First-principles data

## Sc6IrO12 (space group R-3), neutral Sc vacancy, 38-atom cell, from the pure elements
PBEsol results
remark: doubtful: the cell isn't fully relaxed
defect formation enthalpy ΔHf: 11.9 eV

## HfSnS4, P substituting for S (next to 1 Hf and 2 Sn) in a sheet, 12.5% P
TASK results
M_tot per cell: 1 μ_B
maximum atom-resolved spin moment: 0.385 μ_B

## Y6In5Ga (space group C2/m), neutral Y vacancy (next to 1 Ga, 7 In and 6 Y), 36-atom cell
PBEsol results
density of states within about 0.4 eV of the Fermi energy: 0.601 states/eV per atom

## CaPdIn5 (space group P4/mmm, No. 123), neutral missing Pd atom, 28-atom cell
r²SCAN+rVV10 results
density of states within about 0.4 eV of the Fermi energy: 0.347 states/eV per atom

## Mn2CoPtNi8 (space group P2/m, No. 10), Al at the Ni position (site 2 of 5), 12.5% Al
r2SCAN results
a-axis lattice constant: 5.125 Å
length of lattice vector b: 3.566 Å
cell length c: 8.126 Å
mean dopant-site bond length (CN = 12): 2.576 Å
change in cell volume per atom: 2.078 %

## (110)-oriented RbCl2F surface (space group P4/mmm, No. 123), 11.2 Å film
r²SCAN+rVV10 results
electron affinity: 3.6 eV

## Zr3Zn3N (space group Fd-3m, No. 227), Ga at the Zn position (12-fold site), 1 in 12
r²SCAN+rVV10 results
density of states within about 0.4 eV of the Fermi energy: 0.590 states/eV per atom

## PbPdO2 (lead palladium oxide) (space group Imma, No. 74)
LDA results
density of states within about 0.4 eV of the Fermi energy: 0.136 states/eV per atom

## RbClF (space group I4/mmm), neutral F vacancy, 30-atom cell
HSE06 results
calculated largest gap near EF: 2.535 eV
calculated ε(lowest unoccupied) − ε(highest occupied): 2.535 eV
M_tot per cell: 1 μ_B
maximum atom-resolved spin moment: 0.497 μ_B

## (010)-oriented IrPTe surface (space group Pca21, No. 29), 18.2 Å film
LDA results
valence band maximum below the vacuum level: 5.2 eV

## LaNi3Cu2 (space group P6/mmm, No. 191), neutral La self-interstitial, 36-atom cell, from the pure elements
r2SCAN results
defect formation enthalpy ΔHf: 0.8 eV

## (101)-oriented CsCuF3 surface (space group P4/mbm, No. 127), 8.4 Å film
CHGNet 0.3.0 (machine-learned potential) results
surface energy per unit area: 0.2 J m-2

## (10-11)-oriented Hf2Zr3N4 surface (space group P-3m1, No. 164), 8.2 Å film
PBEsol results
density of states within about 0.2 eV of the Fermi energy: 0.437 states/eV per atom

## ZrIn2Ga (space group P4/mmm, No. 123), neutral missing Ga atom, 32-atom cell, from the pure elements
PBEsol results
defect formation enthalpy ΔHf: 0.9 eV

## LiAlS2 (lithium aluminum disulfide) (space group R3m, No. 160)
PBEsol results
average volume per atom: 17 Å3/atom

## MnPt3O8, Cr at the Pt position in a sheet, 1 in 9
r2SCAN results
electron affinity: 7.1 eV